Simulation summary

- dissociative ionization of gaseous SiH3(NCO) into SiH2(NCO) + H⁺ + 2 e⁻ by electron impact: r2SCAN-D4//ωB97X-D3(BJ) (remark: not checked against measurements) 0 K thermochemical limit for the reaction 17.30 eV
- gaseous MoCl2(PMe3)⁻, sextet, anion of: dichloro(trimethylphosphine)molybdenum: ωB97M-V//ωB97X-D3(BJ) (remark: a ground state's spin is unsure) electronic energy of the quartet relative to the sextet 0.02 eV
- amorphous InGaZnO4 (a-InGaZnO4), Zn atom (bonded to 4 O at 1.93 to 2.18 Å), defect-free, quenched sample 1: HSE06 on r2SCAN geometries (remark: such values missed their lab check; a learned potential made the glass) ⁶⁷Zn NMR quadrupolar coupling parameter C_Q 24.1 MHz
- Si(110) slab with H atoms on the remaining surface sites, band of the antisymmetric Si-H stretch of SiH3 bonded to Si (one mode per cell) at the reacting site after the step Si2H6(g) → Si2H5* + H* (at two bonded surface atoms (bare Si and bare Si)), 1.3 nm² cell: PBEsol (remark: not checked against measurements; the product may have lower forms; rough, from few k-points) IR intensity per cell summed over both in-plane directions 88 km/mol
- Hf adatom on D0_22 Al3Hf(112) (Al-terminated), top atoms shifted to the lowest form found in the cut's own cell: PBEsol + transition-state theory with r2SCAN vibrations (remark: the same calculation in r2SCAN missed its lab check on pure metals' adatoms; its lowest form is Hf on Al's site plus Al adatom; a lower path may exist; no saddle was resolved above the path's highest minimum; the saddle point is unconfirmed) log₁₀(D∥ / cm² s⁻¹) of the defect at 300 °C, parallel to [11-1] -16.4, log10 of the mass-transfer surface diffusivity δs·Ds in cm^3/s along [11-1] at 100 °C, stoichiometric composition -54.5, log10 of the mass-transfer surface diffusivity δs·Ds in cm^3/s along [11-1] at 300 °C, stoichiometric composition -38.7, log10 of the mass-transfer surface diffusivity δs·Ds in cm^3/s along [11-1] at 400 °C, stoichiometric composition -34.3
- molecular O2 trapped interstitially in an amorphous In/Ga/Zn oxide, In:Ga:Zn = 2:1:2, at a site beside a void where it rests at charge 0 as a triplet O2 molecule, with O bonded to Zn at 2.35 Å, and O bonded to In at 2.56 Å: HSE06 (relaxed in HSE06) (remark: a learned potential made the glass; not checked against measurements, and a related check on crystals missed; one site in one model) charge-state transition level (2−/0) under the CBM 0.52 eV, charge-state transition level (1−/0) under the CBM 0.61 eV, charge-state transition level (2−/1−) under the CBM 0.44 eV
- α-germanium, C-vacancy complex (C(Ge)–V(Ge)), net spin 0 μB at charge 0 and 1 μB at charge -1: DD-r2SCAN (remark: the spin is unsure; may be a broken-symmetry spin state) acceptor ionization energy (1−/0) 0.16 eV, charge-state transition level (1−/0) under the CBM 0.54 eV
- amorphous oxide with a metal composition of In:Ga:Zn = 2:2:1, O atom (neighbours Ga at 1.84 Å (which has 4 O), Zn at 1.92 Å (4 O), In at 2.20 Å (6 O)), defect-free, quenched sample 7: LAK ΔSCF on r2SCAN geometries (remark: not checked against measurements; a learned potential made the glass) ΔEB(O 1s) with respect to the pristine-film O average -0.28 eV
- alpha-aluminum(III) oxide (space group #167), Ni interstitial defect (Ni(i)), charge 0, atom: O with 4 Al at 1.82 to 2.08 Å and 1 Ni at 1.83 Å, 1.8 Å from the defect: r2SCAN ΔSCF (remark: such values missed their lab check) O 1s core-level binding energy shift from the defect-free crystal 0.02 eV, O 1s initial-state CLS vs. defect-free bulk 0.41 eV, screening contribution to the O 1s binding-energy shift with respect to the pristine crystal -0.39 eV
- electron-induced cleavage of a free LaCl3(OH2) molecule into neutral LaCl3, the H2O⁺ fragment ion and 2 outgoing electrons: B2GP-PLYP-D3(BJ)//ωB97X-D3(BJ) (remark: not checked against measurements) 0 K thermochemical limit for the reaction 13.51 eV
- elementary step CH3CC* + * → CH2CC* + H* on tetragonal MoSi2(112) with Si termination: harmonic transition-state theory on r2SCAN+rVV10//rev-vdW-DF2 (remark: the same calculation in rev-vdW-DF2 missed its lab check on barriers; the surface itself rearranges) log10 kf(200 °C) in s⁻¹ -5.6, log10 kf(300 °C) in s⁻¹ -2.3, log10 kf(400 °C) in s⁻¹ 0.0, log10 of the reverse rate coefficient in s⁻¹ per surface site at 300 °C, for unit coverages of the reacting species 0.3
- an N dangling bond (backed by two Si and one Ga) near the interface of Si3N4 on the polar faces of GaN, 1.4 Å into the amorphous Si3N4 from interface 1, the Ga face, (0001), of GaN against Si3N4, total charge 0, reaction: N• + H2 → N-H + H: HSE06 + transition-state theory with a kT/h prefactor (remark: one path at one site in one model; the dangling bond's spin starts on another atom; not checked against measurements) log10 of the forward rate constant (s⁻¹) from the ZPE-corrected barrier at 125 °C 6.9, log10 of the forward rate constant (s⁻¹) from the ZPE-corrected barrier at 400 °C 9.6, log10 kr (s⁻¹, ZPE-corrected, T = 125 °C) 6.9, log10 kr (s⁻¹, ZPE-corrected, T = 400 °C) 9.6
- gaseous ZnCl2(thf), thf: tetrahydrofuran: PBE0-D3(BJ) dipole moment 5.97 D, energy of the highest occupied molecular orbital -8.29 eV, calculated H-L gap 7.51 eV, zero-point correction 319.5 kJ/mol, S°(298 K) 432 J/(mol K), harmonic vibrational frequency of the most intense IR band 940 cm-1
- Cu (111), bare, inhibitor layer of ethanol (bound by EtOH → C2H5O* + ½ H2), 1.48 nm² cell, 0.7 molecules per nm²: r2SCAN+rVV10 average O-Cu bond length to the surface 1.99 Å, average Bader partial charge of the largest surface-bound fragment of a molecule -0.58 e, shift in the slab cell's dipole moment on inhibitor coverage, relative to the uninhibited surface (positive end towards vacuum counted as positive) 0.33 e Å
- amorphous Ga2O3 (a-Ga2O3), O atom (bonded to 3 Ga; 2.36 Å from the defect) at an O vacancy holding two H (charge 0; as two H on metals; the missing O was bonded to 3 Ga; nearest metals Ga at 1.8 Å, Ga at 1.8 Å, Ga at 2.5 Å, Ga at 3.1 Å and Ga at 3.5 Å): r2SCAN (remark: not checked against measurements; a learned potential made the glass; with the core hole its sign may differ) initial-state O 1s core-level binding energy shift relative to the O average in the defect-free film 0.31 eV, defect-induced initial-state shift in the O 1s binding energy of the same atom 0.33 eV
- adlayer of TiCp on Si-terminated C54-TiSi2(111), 1.82 nm² cell: optB88-vdW//rev-vdW-DF2 (remark: not checked against measurements) average formation energy per adsorbate with respect to solid Ti, CH4 gas and H2 gas, 0.6 adsorbates/nm² 3.06 eV, average formation energy per adsorbate with respect to solid Ti, CH4 gas and H2 gas, 1.1 adsorbates/nm² 3.04 eV, average formation energy per adsorbate with respect to solid Ti, CH4 gas and H2 gas, 1.7 adsorbates/nm² 3.03 eV, average formation energy per adsorbate with respect to solid Ti, CH4 gas and H2 gas, 2.2 adsorbates/nm² 3.02 eV, average formation energy per adsorbate with respect to solid Ti, CH4 gas and H2 gas, 2.8 adsorbates/nm² 3.23 eV, average formation energy per adsorbate with respect to solid Ti, CH4 gas and H2 gas, 3.3 adsorbates/nm² 3.44 eV